Computed values

- CdSiP$_2$ (cadmium silicon diphosphide) in No. 122, uniaxial [100] strain of +1%: PET-OMAD-S (machine-learned potential) energy relative to the unstrained structure 0.527 meV/atom, stress along the uniaxial loading direction (positive for tension) 0.770 GPa
- In$_2$Sb$_2$S$_3$Se$_3$ in No. 160, -1% (0001) biaxial strain: rVV10 energy relative to the unstrained structure 1.597 meV/atom, ⟨σ$_∥$⟩ (tension positive) -1.002 GPa
- tetragonal platinous sulfide, uniaxial strain ∥ [100]: -1.5%, transverse dimensions constant: GGA-PBEsol energy relative to the unstrained structure 3.207 meV/atom, stress along the uniaxial loading direction (positive for tension) -3.288 GPa
- Ga$_3$InP$_3$As in No. 160, -1.5% (0001) biaxial strain: rVV10 energy relative to the unstrained structure 5.011 meV/atom, ⟨σ$_∥$⟩ (tension positive) -2.299 GPa
- zinc-blende indium monophosphide, shear strain of +3.6% between the [001] and [110] directions: Vashishta (force field) energy relative to the unstrained structure 3.779 meV/atom, τ$_{shear}$ 1.328 GPa
- cubic perovskite barium zirconium oxide, shear strain of +3% between the [110] and [001] directions: r²SCAN energy relative to the unstrained structure 3.801 meV/atom, τ$_{shear}$ 2.731 GPa
- 4H hexagonal metallic silver, -1% (0001) biaxial strain: optB88-vdW (remark: doubtful) energy relative to the unstrained structure 2.398 meV/atom
- SnPbSSe in No. 166, -2% (0001) biaxial strain: r2SCAN+rVV10 energy relative to the unstrained structure 5.463 meV/atom, ⟨σ$_∥$⟩ (tension positive) -1.670 GPa
- Sn$_3$SiGe$_4$ in No. 38, (100) plane strained biaxially by +1%, remaining dimensions unchanged: MACE-MPA-0 (machine-learned potential) energy relative to the unstrained structure 1.967 meV/atom, ⟨σ$_∥$⟩ (tension positive) 1.126 GPa
- K2Cd2OSe2 in C2/m, -3% biaxial strain in the (010) plane: SevenNet-0 (machine-learned potential) energy relative to the unstrained structure 6.632 meV/atom, ⟨σ$_∥$⟩ (tension positive) -1.356 GPa
- Hg$_4$Zn$_2$Se$_5$Te in No. 156, +2% (10$\bar{1}$0) biaxial strain: HISS energy relative to the unstrained structure 6.397 meV/atom, ⟨σ$_∥$⟩ (tension positive) 1.728 GPa
- Ga$_2$In$_2$S$_3$Se in No. 8, (100) plane strained biaxially by +3%, remaining dimensions unchanged: rVV10 energy relative to the unstrained structure 13.41 meV/atom, ⟨σ$_∥$⟩ (tension positive) 2.597 GPa
- ScAlN2 in R-3m, +1% biaxial strain in the (0001) plane: r²SCAN energy relative to the unstrained structure 3.345 meV/atom, ⟨σ$_∥$⟩ (tension positive) 5.657 GPa
- CoIrRuNb in No. 47, -0.8% (001) biaxial strain: MACE-MPA-0 (machine-learned potential) energy relative to the unstrained structure 2.464 meV/atom, ⟨σ$_∥$⟩ (tension positive) -3.537 GPa
- MnNa$_3$H$_6$ in No. 148, (11$\bar{2}$0) plane strained biaxially by -3.6%, remaining dimensions unchanged: CHGNet 0.3.0 (machine-learned potential) energy relative to the unstrained structure 6.264 meV/atom, ⟨σ$_∥$⟩ (tension positive) -2.943 GPa
- PdF$_3$ (palladium(II) hexafluoropalladate(IV)) in No. 167, shear strain of +5.4% between the [1$\bar{1}$00] and [11$\bar{2}$0] directions: MACE-MPA-0 (machine-learned potential) energy relative to the unstrained structure 2.752 meV/atom, τ$_{shear}$ 1.135 GPa
- pyrite-type zinc dioxide, -1.5% (001) biaxial strain: SevenNet-l3i5 (machine-learned potential) energy relative to the unstrained structure 3.006 meV/atom, ⟨σ$_∥$⟩ (tension positive) -3.253 GPa
- Cd$_3$MgS$_4$ in No. 160, -3% (10$\bar{1}$0) biaxial strain: PET-OMAD-S (machine-learned potential) energy relative to the unstrained structure 10.31 meV/atom, ⟨σ$_∥$⟩ (tension positive) -2.305 GPa
- ScI$_3$ (scandium(III) iodide) in No. 148, -3% (0001) biaxial strain: PET-OMat-S+D3(BJ) (machine-learned potential) energy relative to the unstrained structure 10.31 meV/atom, ⟨σ$_∥$⟩ (tension positive) -1.543 GPa
- GeSiC in No. 44, uniaxial [100] strain of +1.5%: r²SCAN energy relative to the unstrained structure 2.524 meV/atom, stress along the uniaxial loading direction (positive for tension) 3.893 GPa
- monoclinic copper germanium sulphide, (010) plane strained biaxially by +1.5%, remaining dimensions unchanged: GGA-PBEsol energy relative to the unstrained structure 4.794 meV/atom, ⟨σ$_∥$⟩ (tension positive) 2.763 GPa
- chalcopyrite magnesium germanium diphosphide, shear strain of +1.5% between the [100] and [001] directions: GGA-PBEsol energy relative to the unstrained structure 0.687 meV/atom, τ$_{shear}$ 0.669 GPa
- Al$_2$GaP$_2$As in No. 156, uniaxial [11$\bar{2}$0] strain of +1%: rSCAN energy relative to the unstrained structure 0.854 meV/atom, stress along the uniaxial loading direction (positive for tension) 1.302 GPa
- GaIn$_5$As$_2$Sb$_4$ in No. 5, +3% (001) biaxial strain: PET-OMAD-S (machine-learned potential) energy relative to the unstrained structure 12.01 meV/atom, ⟨σ$_∥$⟩ (tension positive) 1.991 GPa
- Pt$_2$TiS$_3$Se$_3$ in No. 8, (001) plane strained biaxially by -2.25%, remaining dimensions unchanged: rVV10 energy relative to the unstrained structure 12.09 meV/atom, ⟨σ$_∥$⟩ (tension positive) -4.259 GPa
- α-Bi$_2$SeO$_5$, +1.5% (001) biaxial strain: r2SCAN+D3(BJ) energy relative to the unstrained structure 1.828 meV/atom, ⟨σ$_∥$⟩ (tension positive) 1.199 GPa
- Pt$_2$Ti$_2$GeSi in No. 160, -1% (0001) biaxial strain: MACE-MPA-0 (machine-learned potential) energy relative to the unstrained structure 2.939 meV/atom, ⟨σ$_∥$⟩ (tension positive) -2.693 GPa
- CdBa$_2$TeO$_6$ in No. 148, +2.4% (0001) biaxial strain: r2SCAN+D3(BJ)-ATM energy relative to the unstrained structure 10.97 meV/atom, ⟨σ$_∥$⟩ (tension positive) 4.928 GPa
- RbK2H2F in I4/mmm, +1.5% biaxial strain in the (001) plane: MS1 energy relative to the unstrained structure 1.067 meV/atom, ⟨σ$_∥$⟩ (tension positive) 0.598 GPa
- bromellite (beryllium monoxide), uniaxial [1$\bar{1}$00] strain of +1%: SG4 energy relative to the unstrained structure 0.765 meV/atom, stress along the uniaxial loading direction (positive for tension) 3.869 GPa
- B19 PtMo, shear strain of +1.2% between the [010] and [001] directions: MEAM (force field) energy relative to the unstrained structure 0.343 meV/atom, τ$_{shear}$ 0.634 GPa
- Sn$_2$Pb$_3$SeTe$_4$ in No. 166, +0.8% (11$\bar{2}$0) biaxial strain: r²SCAN energy relative to the unstrained structure 1.141 meV/atom, ⟨σ$_∥$⟩ (tension positive) 0.689 GPa